Computed values

Compound & Space group & Method & Remark & B/G & v$_{l}$ [km s⁻¹] & Transverse elastic wave velocity v$_{t}$ [km s⁻¹] & Mean sound speed [km s⁻¹] & T$_{D}$ [K] & Lower limit of lattice thermal conductivity [W/(m·K)] \\
\hline
Rb2CuCr4O14·2H2O & P-1 & DFT (r2SCAN) & - & 2.10 & 3.14 & 1.70 & 1.89 & 233 & 0.62 \\
orthorhombic LaPt$_{2}$Ga$_{5}$ & Immm & DFT (r2SCAN) & metallic, and in good metals electrons carry most of the heat & 2.37 & 4.12 & 2.14 & 2.40 & 269 & 0.67 \\
cubic Ce$_{6}$Mg$_{23}$Ge & Fm$\bar{3}$m & DFT (r2SCAN) & metallic, and in good metals electrons carry most of the heat & 1.75 & 4.67 & 2.66 & 2.95 & 297 & 0.64 \\
tetragonal ZrPd$_{7}$ & I4/mmm & DFT (r2SCAN) & metallic, and in good metals electrons carry most of the heat & 2.67 & 4.91 & 2.45 & 2.75 & 329 & 0.88 \\